Calculated properties

| crystal | space group | case | theory | remark | strain normal to the (001) plane [%] |
|---|---|---|---|---|---|
| tetragonal La2Zn2AsSbO2 | P4mm | +1.6% isotropic strain within the (001) plane | HSE06 | - | -1.432 |
| CuIn2AsSe2 | I-4m2 | -1.5% biaxial strain in the (001) plane | r2SCAN | - | 1.882 |
| tetragonal intermetallic TiCo2Pt | P4/mmm | -1.5% isotropic strain within the (001) plane | r2SCAN | doubtful | 1.624 |
| GeSiC2 | P-4m2 | +2.4% biaxial strain in the (001) plane | r2SCAN | - | -1.626 |
| tetragonal indium gallium phosphide InGa2P3 | I-4m2 | -1.5% isotropic strain within the (001) plane | r2SCAN | - | 1.351 |
| tetragonal niobium telluride Nb3Te2 | I4/mmm | +1% isotropic strain within the (001) plane | r2SCAN+D3(BJ) | - | -0.646 |
| tetragonal GaB2N2P | I-4m2 | +1.2% isotropic strain within the (001) plane | PBEsol | - | -0.788 |
| tetragonal PbSiGe6 | I-4 | +3% isotropic strain within the (001) plane | r2SCAN | - | -2.321 |
| tetragonal CdSiP2 | I-42d | -1.5% isotropic strain within the (001) plane | r2SCAN | - | 1.787 |
| tetragonal PbGeTe4 | I422 | +1% isotropic strain within the (001) plane | r2SCAN | - | -0.890 |
| tetragonal Cs2SeI4 | I4/mmm | -2.4% isotropic strain within the (001) plane | r2SCAN | - | 1.950 |
| BaS2 | I4/mcm | +0.5% biaxial strain in the (001) plane | r2SCAN | - | -0.337 |